Hf2TaMoS4Se4 in C2/m
functional: r2SCAN+D3(BJ)
remark: not the ground state
D(E) averaged from about 0.4 eV below to about 0.4 eV above E_F: 0.227 states/eV per atom
spin polarization P close to the Fermi level: 28.11 %
maximum spin magnetic moment on a single atom: 1.952 μ_B

RuIrGa2 in P4/mmm
functional: HSE06
remark: doubtful: it includes the strain energy of another functional's geometry
formation enthalpy: -0.6 eV per atom